First-principles data

1. monoclinic Li3Ni2TiO6 (C2): r²SCAN+U calculated band gap 0.8 eV
2. cubic Cs2AgAlF6 (Fm-3m): r²SCAN+rVV10, without spin-orbit coupling, averaged at 300 K, over all directions mean hole mass 11.09 mₑ
3. orthorhombic Cs2CuBi (Cmcm): a learned potential, on slabs that it relaxed and DFT didn't mean surface energy of the equilibrium shape, from slabs that a learned potential relaxed and DFT didn't 0.30 J/m², share of the equilibrium shape on its main form of face, from slabs that a learned potential relaxed and DFT didn't 30 %, flatness of the equilibrium shape, from slabs that a learned potential relaxed and DFT didn't 1.59, elongation of the equilibrium shape, from slabs that a learned potential relaxed and DFT didn't 1.32, sphericity of the equilibrium shape, from slabs that a learned potential relaxed and DFT didn't 0.88
4. Ba3Sr3Sc2Ir2O12 (R32), (11-20) surface: r2SCAN surface energy 0.9 J/m²
5. rhombohedral Cs3Pd2 (R-3), (0001) surface: r2SCAN ionization potential 2.0 eV
6. triclinic VSi2O6 (P-1), element: O: r²SCAN+U energy of a vacancy of O in a face 3.37 eV
7. Li6Zn3N4 (P-3m1): HSE06 calculated least direct gap 1.74 eV
8. triclinic Sc5Te4Se4 (P-1): r2SCAN net magnetic moment 0.0 μB per atom